gaseous La(iPr-fmd)3⁺, doublet, cation of: tris(N,N'-diisopropylformamidinato)lanthanum / ωB97X-D3(BJ) / Hirshfeld charge on the La atom 0.74 e / least positive Hirshfeld charge on one N,N'-diisopropylformamidinato ligand -0.13 e / most positive Hirshfeld charge on one N,N'-diisopropylformamidinato ligand 0.51 e / Hirshfeld spin population on the La atom 0.01 / lowest Hirshfeld spin population on one N,N'-diisopropylformamidinato ligand 0.00 / highest Hirshfeld spin population on one N,N'-diisopropylformamidinato ligand 0.99
gaseous La(NMe2)2(OH)⁻, doublet, anion of: bis(dimethylamido)(hydroxo)lanthanum / ωB97X-D3(BJ) / Hirshfeld charge on the La atom 0.22 e / Hirshfeld charge on each dimethylamido ligand -0.42 e / Hirshfeld charge on the hydroxo ligand -0.39 e / Hirshfeld spin population on the La atom 0.91 / Hirshfeld spin population on each dimethylamido ligand 0.04 / Hirshfeld spin population on the hydroxo ligand 0.01
gaseous LaCl3(PMe3), name: trichloro(trimethylphosphine)lanthanum / ωB97X-D3(BJ) / Hirshfeld charge on the La atom 0.72 e / Hirshfeld charge on each Cl atom -0.35 e / Hirshfeld charge on the trimethylphosphine ligand 0.33 e